Calculated properties

Calculations on the (001) surface of Gd2ZrO5 in Cmcm (16.3 Å film) with SevenNet-l3i5 (machine-learned potential) yield a γ_surf of 1.07 J/m2.